Computed values

Compound; System; Method; Remark; Desorption energy of the gaseous product [eV]
SiO2(0001) (α-quartz, 9.7 geminal SiOH/nm²); etch step (*O)2SiF2 + HCl(g) + H2O(g) → (*O)SiClF2 + *OH + H2O(g) (HCl breaking the Si-O back bond, with H2O as the proton's relay), 1.44 nm² cell; RPBE//r2SCAN+rVV10; "not checked against measurements; a better way to the gas may need less"; 0.07